formula, symmetry, case, expt., method, remark, result
Sn5GeN8, Pm, -, -, PBEsol, -, average volume per atom 15.6 A^3/atom
Mg5ZnS6, No. 65, "neutral vacant Mg site (Vac_Mg) (site 3 of 3), 24-atom cell, from the pure elements", -, LDA, doubtful: it includes the strain energy of another functional's geometry, energy of formation 5.29 eV
L12 TaCo3, No. 221, "(111) surface, 4.2 Å film", -, PET-MAD-S 1.6 (machine-learned potential), -, specific surface energy 2.92 J/m²
ZnN2H4Se, No. 4, -, -, PBEsol, -, lattice parameter a 3.872 angstrom; cell parameter along the b axis 6.386 angstrom; c 7.202 angstrom
Cd2SiO4, Pbam, -, -, r2SCAN, -, ΔH_f -1.87 eV/atom
In6AsP2Sb3, No. 157, "(10-10) surface, 6.7 Å film", -, PBE, -, avg. NN distance r_NN 2.650 angstrom; separation of the film's two opposite outermost atomic planes 5.276 angstrom; shortest nearest-neighbor distance 2.536 angstrom
zirconium dodecaboride, No. 225, "(001) surface, 7.4 Å film", -, LDA, -, average DOS within approximately ±0.2 eV of the Fermi level 0.214 states/eV per atom
Hf2ZrS4Te2, No. 12, -, -, MACE-MPA-0 (machine-learned potential), doubtful: it includes the strain energy of another functional's geometry, ΔH_f -1.31 eV/atom
In5AlN6, P3m1, "neutral N vacancy (site 1 of 6), 36-atom cell, from the pure elements", -, MACE-MPA-0 (machine-learned potential), -, energy of formation 2.81 eV
Fe2AsCl, P4mm, "sheet, 1 layer", -, PBEsol, -, magnetic moment per atom 1.18 Bohr magnetons per atom
tungsten monoboride, No. 15, "neutral vacant B site (Vac_B), 32-atom cell, W-rich", -, r2SCAN, -, energy of formation -0.32 eV
Sb4Se5S, No. 31, "nanosheet, 2 layers", -, PBE+D3(BJ), -, cleavage energy E_cl 0.51 J/m²
RuNiSi, Pm, "neutral Si vacancy (site 2 of 4), 24-atom cell, from the pure elements", -, PET-OMat-S (machine-learned potential), -, energy of formation 2.91 eV
Ta2NbC3, No. 164, "neutral vacant Ta site (Vac_Ta), 24-atom cell", -, PBE, -, average DOS within approximately ±0.4 eV of the Fermi level 0.288 states/eV per atom
AlB2-type VB2, P6/mmm, -, -, PBE, -, average DOS within approximately ±0.2 eV of the Fermi level 0.412 states/eV per atom; Fermi velocity averaged over the Fermi surface 4.815 10⁵ m/s
Nb2W2Mo, No. 12, -, -, PET-MAD-S 1.6 (machine-learned potential), -, ΔH_f -0.03 eV/atom
In2GaAl2P5, No. 8, "(010) surface, 8.0 Å film", -, PET-OMAD-S (machine-learned potential), -, specific surface energy 0.83 J/m²
ZnI2O6, No. 143, "neutral Li in an interstitial position (Li_i), 27-atom cell, from the pure elements", -, PBE+D4, doubtful: it includes the strain energy of another functional's geometry, energy of formation -1.69 eV
InGaNSb, Cm, "sheet, 2 layers", -, LDA, doubtful, WF 4.63 eV
BaAgAs, No. 194, "(11-20) surface, 6.8 Å film", -, r2SCAN, -, ionization potential 3.66 eV
Ag2P2Te3S3, Cm, -, -, PBE, -, CBM effective mass 1.18 m0
body-centered cubic vanadium, -, "neutral lattice vacancy (Va_V), 32-atom cell, from the pure elements", "V (bcc, Im-3m): vacancy formation energy = 2.1 eV", PBEsol, -, energy of formation 2.50 eV
Al2Si2O7, No. 15, "(001) surface, 13.2 Å film", -, PBE0@PBE, -, CBM depth below vacuum 1.13 eV
24R-SiC, R3m, "As substituting for C (site 3 of 8), 12.5% As", -, WC, doubtful, net magnetic moment of the simulation cell (spin only) 0.009 μ_B; maximum atom-resolved spin moment 0.001 μ_B